LiAgP2S6 (C2), -1.5% biaxial strain in the (010) plane / DFT (PBE) (remark: doubtful) / harmonic average of the effective mass of holes over crystal directions 0.972 m_e
CuInSi2O6 (C2/c) / DFT (PBEsol) (remark: doubtful) / harmonic average of the effective mass of holes over crystal directions 4.629 m_e
In2Sb2S3Te2Se, sheet / DFT (PBEsol) / harmonic average of the effective mass of holes over crystal directions 0.505 m_e
bromine(III) fluoride (Cmc2_1), -0.5% biaxial strain in the (001) plane / PBE+D3 / harmonic average of the effective mass of holes over crystal directions 2.084 m_e